Calculated properties

LAK on r²SCAN geometries predicts that an In atom (bonded to 5 O; 3.97 Å from the defect) at interstitial H (charge -1; as H on metal; nearest metals Zn at 1.7 Å, Zn at 1.8 Å, Zn at 2.8 Å, Zn at 3.1 Å and In at 3.5 Å) in amorphous In-Zn oxide (In:Zn = 1:1) (remark: such values missed their lab check, which had only other elements; a learned potential made the glass; usually not the lowest form at this charge) has an indium-115 quadrupolar coupling C_Q of 286 MHz.